LaLuO₃ perovskite, (001) film at 0% biaxial strain, space group Pnma; r2SCAN+rVV10 (remark: not checked against measurements); effective co-ordination number of lutetium: 6; maximum displacement d_max of Lu from its ideal site: 0.00 Å; maximum displacement d_max of O from its ideal site: 0.73 Å
tetragonal (P42/nmc) Hf₀.₅Zr₀.₅O₂:Lu with Lu at a cation-site fraction of 6.25% and compensating V_O at an O-site fraction of 1.56%, clamped to the polar phase's (001) plane at +2% biaxial strain, in its own lowest orientation, one quasi-random Hf15Zr15Lu2O63 cell; r2SCAN+rVV10 (remark: the tetragonal cell is distorted, and is tetragonal only on average); ECN(Lu): 6.7; average bond distance of Lu to its bonded neighbors: 2.236 Å; ECN(Hf): 6.4; average bond distance of Hf to its bonded neighbors: 2.115 Å; ECN(Zr): 6.4; average bond distance of Zr to its bonded neighbors: 2.129 Å
non-polar orthorhombic (Pbcn) HfO2 with Lu on 6.25% of the cation sites and Nb on 6.25% of the cation sites, stress-free, one quasi-random Hf28Lu2Nb2O64 cell; r2SCAN+rVV10; ECN(Lu): 5.9; average bond distance of Lu to its bonded neighbors: 2.184 Å; ECN(Hf): 5.8; average bond distance of Hf to its bonded neighbors: 2.079 Å; ECN(Nb): 5.6; average bond distance of Nb to its bonded neighbors: 1.983 Å
antipolar orthorhombic (Pbca) ZrO2 with Lu on 3.12% of the cation sites and Ta on 3.12% of the cation sites, stress-free, one quasi-random Zr30LuTaO64 cell; r2SCAN+rVV10; ECN(Lu): 6.9; average bond distance of Lu to its bonded neighbors: 2.234 Å; ECN(Zr): 6.8; average bond distance of Zr to its bonded neighbors: 2.149 Å; ECN(Ta): 6.7; average bond distance of Ta to its bonded neighbors: 2.051 Å